According to B3LYP-D4/C-PCM with 12 explicit outer waters, the monocation [Ge(OH)(H2O)2]⁺ in water solution (trigonal pyramidal, spin multiplicity 1) has a mean Ge–O(hydroxo) distance of 1.853 Å, a mean bond length ⟨Ge–Ow⟩ of 2.052 Å, an average hydrogen-bond number ⟨NHB⟩ (donor: solute, acceptor: outer waters) of 5 and an average number of H-bonds accepted from outer-shell waters of 1.5.